DFT results

compound & symmetry & system & theory & result \\
\hline
GdTe$_2$ & #129 & - & PBEsol & spin polarisation near the Fermi level -72.38 %; largest spin moment on one atom 6.729 μB \\
TiNb$_3$CN$_3$ & #156 & - & OFR2 & volume 10.6 Å³/atom \\
Pb$_2$CdSnTe$_4$ & #166 & - & HISS & mean electron effective mass 0.13 m_e \\
ZnInAsS & #160 & - & B1WC & computed band gap 0.86 eV \\
ZnCdGe$_2$P$_2$As$_2$ & #5 & +4.5% shear strain between [010] and [100] & B1WC & computed band gap 1.08 eV \\
Co$_3$Ni & #139 & - & MEAM (force field) & elastic constant C44 110.3 GPa; Poisson's ratio (Hill average) 0.305; longitudinal speed of sound in a polycrystal 6.088 km/s; transverse speed of sound in a polycrystal 3.227 km/s; elastic Debye temperature 482.4 K \\
IrF$_4$ & #43 & -0.5% biaxial strain in the (100) plane & r²SCAN & volume 12.7 Å³/atom \\
SrCaIrPtSn$_4$ & #38 & -0.5% biaxial strain in the (001) plane & PBEsol & volume 22.9 Å³/atom \\